| formula | case | theory | remark | result |
|---|---|---|---|---|
| amorphous gallium zinc oxide with an atomic Ga:Zn ratio of 2:1 | Ga atom (neighbours O at 1.87, 1.89 and 1.93 Å; nearest metal Ga at 2.98 Å; 3.31 Å from the defect) with the most spin in its sphere at an O vacancy holding one H (charge 0; as H on metal; the missing O was bonded to 2 Ga and 1 Zn; nearest metals Ga at 1.8 Å, Ga at 1.9 Å, Zn at 3.3 Å, Ga at 3.3 Å and Ga at 3.3 Å) | r²SCAN | a learned potential made the glass; the structure isn't a minimum in HSE06; it may ionize in a larger cell; this form is never the stable one in HSE06 | spin-up minus spin-down s-electron count in the atomic PAW sphere 0.159 electrons; n_p↑ − n_p↓ within the atomic PAW sphere 0.096 electrons; d-projected spin population within the atomic PAW sphere 0.004 electrons |
| low-density amorphous structure of InGaZnO4 at 5.53 grams per cubic centimetre | O atom (neighbours Zn at 2.03 Å (which has 4 O), In at 2.07 Å (5 O), In at 2.12 Å (5 O), In at 2.42 Å (4 O); 4.47 Å from the defect) at an O vacancy holding one H (charge 0; as H on metal; the missing O was bonded to 1 In, 1 Ga and 1 Zn; nearest metals Ga at 1.7 Å, Zn at 2.2 Å, In at 2.6 Å, Zn at 3.1 Å and Zn at 3.5 Å) | HSE06 on r²SCAN geometries | a learned potential made the glass; this form is never the stable one in HSE06 | spin-up minus spin-down s-electron count in the atomic PAW sphere 0.011 electrons; n_p↑ − n_p↓ within the atomic PAW sphere 0.054 electrons |
| amorphous In-Ga oxide (In:Ga = 1:5) | H atom (neighbours Ga at 1.72 Å (which has 4 O), In at 1.84 Å (4 O); nearest O at 2.38 and 2.42 Å) at an O vacancy with one H 3.9 Å away (charge 0; as H on metal; the missing O was bonded to 1 In and 2 Ga; the metals nearest to the vacant site are Ga at 1.8 Å, In at 1.8 Å, Ga at 2.3 Å, In at 3.3 Å and Ga at 3.5 Å) | LAK on r²SCAN geometries | a learned potential made the glass; this form is never the stable one in HSE06 | spin-up minus spin-down s-electron count in the atomic PAW sphere 0.001 electrons |
| non-crystalline In–Ga–Zn oxide with [In]:[Ga]:[Zn] = 1:3:2 | O atom (neighbours Ga at 1.83 Å (which has 4 O), Ga at 1.88 Å (3 O), Zn at 2.00 Å (4 O); 3.03 Å from the defect) at an O vacancy holding one H (charge 0; as H on metal; the missing O was bonded to 1 In and 2 Ga; nearest metals Ga at 1.7 Å, In at 2.2 Å, Ga at 2.8 Å, Ga at 2.8 Å and Ga at 3.3 Å) | HSE06 on r²SCAN geometries | a learned potential made the glass; this form is never the stable one in HSE06 | spin-up minus spin-down s-electron count in the atomic PAW sphere 0.008 electrons; n_p↑ − n_p↓ within the atomic PAW sphere 0.055 electrons |
| non-crystalline In–Ga–Zn oxide with [In]:[Ga]:[Zn] = 1:3:6 | In atom (neighbours O at 2.03, 2.06, 2.10 and 2.13 Å; nearest metal Zn at 2.96 Å; 4.64 Å from the defect) at an O vacancy holding one H (charge 0; as H on metal; the missing O was bonded to 1 Ga and 3 Zn; nearest metals Zn at 1.6 Å, Ga at 1.8 Å, Zn at 2.2 Å, Zn at 2.7 Å and Zn at 3.5 Å) | LAK on r²SCAN geometries | a learned potential made the glass; this form is never the stable one in HSE06 | spin-up minus spin-down s-electron count in the atomic PAW sphere 0.006 electrons; n_p↑ − n_p↓ within the atomic PAW sphere 0.003 electrons; d-projected spin population within the atomic PAW sphere 0.000 electrons |
| amorphous indium gallium oxide with an atomic In:Ga ratio of 1:2 | Ga atom (neighbours O at 1.86, 1.89 and 1.92 Å; nearest metal Ga at 3.03 Å; 1.66 Å from the defect) with the most spin in its sphere at an O vacancy with one H 3.7 Å away (charge 0; as H on metal; the missing O was bonded to 3 Ga; the metals nearest to the vacant site are Ga at 1.7 Å, In at 2.2 Å, In at 2.3 Å, In at 3.0 Å and Ga at 3.4 Å) | HSE06 on r²SCAN geometries | a learned potential made the glass; this form is never the stable one in HSE06 | spin-up minus spin-down s-electron count in the atomic PAW sphere 0.103 electrons; n_p↑ − n_p↓ within the atomic PAW sphere 0.098 electrons; d-projected spin population within the atomic PAW sphere 0.009 electrons |
| amorphous gallium zinc oxide with an atomic Ga:Zn ratio of 1:2 | Ga atom (neighbours O at 1.86, 1.88 and 1.95 Å; nearest metal Zn at 2.93 Å; 1.71 Å from the defect) with the most spin in its sphere at an O vacancy with one H 2.1 Å away (charge 0; as H on metal; the missing O was bonded to 1 Ga and 3 Zn; the metals nearest to the vacant site are Ga at 1.7 Å, Zn at 2.1 Å, Zn at 2.4 Å, Zn at 2.4 Å and Zn at 3.3 Å) | LAK on r²SCAN geometries | a learned potential made the glass; it may ionize in a larger cell; this form is never the stable one in HSE06 | spin-up minus spin-down s-electron count in the atomic PAW sphere 0.149 electrons; n_p↑ − n_p↓ within the atomic PAW sphere 0.098 electrons; d-projected spin population within the atomic PAW sphere 0.001 electrons |